{"compound": "Al3Os2Mn", "space_group": "Cmmm, no. 65", "method": "DFT (PBEsol)", "magnetization M [Bohr magnetons per atom]": 0.0}
{"compound": "CaCoF6", "space_group": "R-3m", "method": "PBEsol+SOC", "magnetization M [Bohr magnetons per atom]": 0.1}